First-principles data

ordered Mn3In0.5Ga0.5C (space group P4/mmm) by r²SCAN => mean density of states in a window of roughly ±0.2 eV centred on EF 0.545 states/eV per atom, spin polarisation of the electronic states near the Fermi level -23.80 %, largest on-site spin moment 3.212 μ_B